Q: What does an optimally tuned hybrid (PBE-based) give for Sb2H3P3O9 [No. 2]?
A: The tuned share of exact exchange at short range is 30.6 % and the spread of the Wannier function that it's tuned on is 0.86 Å².

Q: What does DFT-r2SCAN give for HgZn(SCN)4 [I-4]?
A: The magnetic moment is 0.00 μB/atom.

Task: estimate the DFT-PBE result for OsTe2 [Pa-3].
Answer: density 10.92 g/cm³, energy above competing phases 12 meV/atom, cohesive energy 4.46 eV/atom and states at Fermi level 0.05 per eV per atom

Task: estimate the DFT-r2SCAN result for BiGdF6 [No. 26].
Answer: magnetic moment 0.88 μB/atom